First-principles data

compound  space group  method  remark  hole mass (harmonic mean over directions) [m_e]
carbon diselenide  P42/mnm, No. 136  rev-vdW-DF2  doubtful: it relaxed to a cell whose proportions differ from the given one's by over 8%  1.552